Computed values

crystal  space group  case  theory  remark  result
triclinic AsGa2In5Sb6  P1  -  DFT-HSE06  -  computed highest occupied to lowest unoccupied eigenvalue gap 0.134 eV
Li2BrI  Cm  (010) surface, 4.3 Å film  HISS  -  conduction band minimum below the vacuum level 1.8 eV
monoclinic AlCa6Mg5  C2/m  tin substitutional on magnesium (site 1 of 3), 1 in 10  DFT-PBEsol  -  energy of substitution -1.4 eV
trigonal BHf4In2N(10-10) slab  P-3m1  8.6 Å film  HISS  -  DOS near E_F (about ±0.2 eV) 0.436 states/eV per atom
Pd3Au3Ag3In5Sn  R3  -  DFT-PBEsol  doubtful: the cell and its end members may not have kept one structure  alloy formation enthalpy from the P3m1 parent compounds PdAuAgSn2 and PdAuAgIn2 -9.930 meV/atom
tetragonal MgN4WZn2(100) slab  I-42m  9.4 Å film  DFT-HSE06  -  average nearest-neighbor distance 1.889 Å; slab thickness between the outermost nuclei 9.237 Å; closest atom–atom distance 1.798 Å
alpha-NbPd3  -  silicon substitutional on palladium (site 1 of 2), 6.67% Si  DFT-r2SCAN  -  lattice parameter a 3.895 Å; c lattice constant 8.021 Å; avg. dopant–NN distance (12 neighbors) 2.776 Å; per-atom volume change ΔV/V_0 -0.378 %
tetragonal CoFeNi2Pt4  I4/mmm  -  DFT-HSE06  doubtful: the cells may be in different spin or electronic states, so their differences needn't come from the stated change  net spin moment 1.1 μB per atom
tetragonal NbNi2Si4Ta  P4mm  -  EV93  -  net spin moment 0.1 μB per atom
LuBiO4  C2/c  (010) surface, 16.4 Å film  HSEsol+SOC  -  computed electronic band gap 2.3 eV
rhombohedral SiTi5  R32  neutral silicon vacancy, 24-atom cell, Ti-rich  r2SCAN-L  doubtful: it includes the strain energy of another functional's geometry  formation energy E_f 2.4 eV
orthorhombic GePbSi4Sn6  C222  -  PBEsol+D3  doubtful: it includes the strain energy of another functional's geometry  alloy formation enthalpy from the I-4m2 parent compounds Sn3GeSi2 and Sn3PbSi2 3.588 meV/atom
orthorhombic F3InMn  Ama2  -  HISS  not the ground state  maximum spin magnetic moment on a single atom 4.305 μB
trigonal Pt3S8Sn  P-3m1  -  LDA (VWN)  doubtful: it includes the strain energy of another functional's geometry  alloy formation enthalpy from the P-3m1 parent compounds SnS2 and PtS2 -11.12 meV/atom
orthorhombic Au2BaGaSi  Cmme  palladium substitutional on gold (4-fold site), 1 in 12  DFT-r2SCAN  -  energy of substitution -0.5 eV
CoMn2O6  -  freestanding sheet  HISS  -  VBM depth below vacuum 10.3 eV
GaAl2P2Sb  Cm  -  optB86b-vdW  doubtful: it includes the strain energy of another functional's geometry  ΔE_f -0.4 eV per atom
monoclinic CuSe2Te2  C2/c  -  DFT-PBEsol  -  DOS near E_F (about ±0.2 eV) 0.401 states/eV per atom
tetragonal AlBaGeZn2  I4mm  -  DFT-PBEsol  -  DOS near E_F (about ±0.2 eV) 0.323 states/eV per atom; arithmetic mean of the Voigt and Reuss shear moduli 37.01 GPa; E_VRH 91.63 GPa; elastic stiffness constant C11 98.68 GPa; elastic stiffness constant C12 27.38 GPa; elastic stiffness constant C13 45.02 GPa
monoclinic Al4C4FeMnMo6  Cm  -  BEEF-vdW  -  net spin moment 0.2 μB per atom
trigonal AgAl3Ge2La3  P31m  neutral germanium self-interstitial, 27-atom cell, from the pure elements  DFT-r2SCAN  -  formation energy E_f 0.7 eV
trigonal O6SSe2Yb6  P-31m  -  DFT-PBEsol  -  k (193 nm) 1.583; polarization-averaged long-wavelength refractive index 2.341; birefringence Δn (n_e − n_o) -0.021
orthorhombic Ga2Ni4ScZr  Amm2  -  PET-OMat-S (machine-learned potential)  -  cell volume per atom 15 Å³/atom
monoclinic BeS4Te3Zn6  Cm  neutral beryllium self-interstitial, 28-atom cell, from the pure elements  AM05  doubtful: it includes the strain energy of another functional's geometry  formation energy E_f 2.5 eV
monoclinic BrCoTe  C2/m  -  r2SCAN+rVV10  -  ΔE_f -0.4 eV per atom
stannite-type copper zinc silicon selenide  -  gallium substitutional on zinc, 1 in 4  DFT-r2SCAN  -  energy of substitution 1.2 eV
Cl2PRh  -  silicon substitutional on phosphorus in a sheet, 1 in 9  DFT-HSE06  doubtful: the cell's symmetry or starting geometry may have kept it from a lower structure  energy of substitution 1.2 eV
FePt2Ni  P4/mmm  Ge substituting for Fe, 1 in 8  DFT-r2SCAN  -  energy of substitution 0.1 eV
monoclinic AlFeNi4(100) slab  C2/m  7.6 Å film  PBEsol+DMFT  -  largest local d moment surviving at long times in the paramagnet 2.220 μB; instantaneous d-shell moment (maximum over sites) 2.563 μB
rhombohedral Fe2MnNi(11-20) slab  R-3m  3.6 Å film  DFT-HSE06  -  DOS near E_F (about ±0.2 eV) 0.179 states/eV per atom; spin polarization near E_F 17.23 %; maximum spin magnetic moment on a single atom 4.064 μB
tetragonal PtRh2(100) slab  I4/mmm  4.1 Å film  WC  doubtful: it includes the strain energy of another functional's geometry  surface energy 2.8 J m⁻²
YMg7C8N16  C2/m  close pair  DFT (LDA)  doubtful: it includes the strain energy of another functional's geometry  E_int of the pair (< 0 for attraction) -0.273 eV